{"formula": "tetraarsenic pentasulfide", "sg": "P2_1, monoclinic", "xc": "r²SCAN+rVV10", "E_form [eV atom⁻¹]": -0.1}
{"formula": "Cu4Pr3Si4", "sg": "Immm, orthorhombic", "xc": "r2SCAN", "E_form [eV atom⁻¹]": -0.6}
{"formula": "Fe2Mo Laves phase", "sg": "P6_3/mmc, hexagonal", "xc": "r2SCAN", "E_form [eV atom⁻¹]": 0.1}
{"formula": "CaScSbTe", "sg": "P63mc", "xc": "r²SCAN+rVV10", "E_form [eV atom⁻¹]": -1.4}
{"formula": "Pd6Te", "sg": "R-3m", "xc": "r2SCAN", "E_form [eV atom⁻¹]": -0.1}
{"formula": "H6O2TiF6", "sg": "P321, trigonal", "xc": "r²SCAN+rVV10", "E_form [eV atom⁻¹]": -2.1}
{"formula": "LaTb2Se4", "sg": "Cmcm", "xc": "r²SCAN+rVV10", "E_form [eV atom⁻¹]": -2.2}
{"formula": "BiZrMg", "sg": "P4/nmm, tetragonal", "xc": "r2SCAN", "E_form [eV atom⁻¹]": -0.2}
{"formula": "In2BiS4", "sg": "Imma, orthorhombic", "xc": "r²SCAN+rVV10", "E_form [eV atom⁻¹]": -0.5}
{"formula": "In4Ni4Sr3", "sg": "I-43m, cubic", "xc": "PBEsol", "E_form [eV atom⁻¹]": -0.3}
{"formula": "Sn3Ag5", "sg": "Cmcm, orthorhombic", "xc": "r2SCAN", "E_form [eV atom⁻¹]": 0.1}
{"formula": "Zr6ZnBi2", "sg": "P-62m", "xc": "r2SCAN", "E_form [eV atom⁻¹]": -0.4}
{"formula": "ZrCu5", "sg": "F-43m", "xc": "r2SCAN", "E_form [eV atom⁻¹]": -0.1}
{"formula": "Pt2ScSi", "sg": "Cmcm, orthorhombic", "xc": "r2SCAN", "E_form [eV atom⁻¹]": -1.2}
{"formula": "Ni4CaSb2", "sg": "I4/mcm, tetragonal", "xc": "r2SCAN", "E_form [eV atom⁻¹]": -0.4}
{"formula": "ZnMg14CaO16", "sg": "I4/mmm, tetragonal", "xc": "HSE06", "E_form [eV atom⁻¹]": -2.7}
{"formula": "Bi2RhLu6", "sg": "P-62m, hexagonal", "xc": "r2SCAN", "E_form [eV atom⁻¹]": -0.7}
{"formula": "Ag3Hf", "sg": "P4/mmm, tetragonal", "xc": "r²SCAN+D4", "E_form [eV atom⁻¹]": 0.1}
{"formula": "VCdO3Cl", "sg": "Pnma, orthorhombic", "xc": "HSE06", "E_form [eV atom⁻¹]": -1.9}
{"formula": "RbNiAsO4", "sg": "R-3", "xc": "r²SCAN+U", "E_form [eV atom⁻¹]": -1.7}
{"formula": "Be2Ni3Dy", "sg": "P6/mmm, hexagonal", "xc": "r2SCAN", "E_form [eV atom⁻¹]": -0.5}
{"formula": "Hf5In", "sg": "Cmmm", "xc": "r2SCAN", "E_form [eV atom⁻¹]": -0.1}
{"formula": "manganese(III) arsenate", "sg": "P2_1/c, monoclinic", "xc": "r2SCAN", "E_form [eV atom⁻¹]": -1.6}
{"formula": "Mo3Nb", "sg": "Immm, orthorhombic", "xc": "r2SCAN", "E_form [eV atom⁻¹]": -0.1}
{"formula": "chalcopyrite ZnGeP2", "sg": "I-42d", "xc": "r²SCAN+rVV10", "E_form [eV atom⁻¹]": -0.3, "expt.": "formation enthalpy = -96.7 kJ/mol"}
{"formula": "Zr3NaTe6", "sg": "P-31m, trigonal", "xc": "r2SCAN", "E_form [eV atom⁻¹]": -1.1}
{"formula": "Ir2Zr2Ca", "sg": "I4/mmm, tetragonal", "xc": "r2SCAN", "E_form [eV atom⁻¹]": -0.6}
{"formula": "PrRbO2", "sg": "R-3m, rhombohedral", "xc": "r2SCAN", "E_form [eV atom⁻¹]": -2.7}
{"formula": "MnPd7", "sg": "Fm-3m", "xc": "r²SCAN+rVV10", "E_form [eV atom⁻¹]": -0.2}
{"formula": "Ruddlesden-Popper Ba2ZrO4", "sg": "I4/mmm", "xc": "r²SCAN+rVV10", "E_form [eV atom⁻¹]": -3.4}
{"formula": "SmScSe3", "sg": "Cmcm", "xc": "HSE06", "E_form [eV atom⁻¹]": -2.1}
{"formula": "Zr3Bi2Sb", "sg": "Cmcm", "xc": "r²SCAN+rVV10", "E_form [eV atom⁻¹]": -0.6}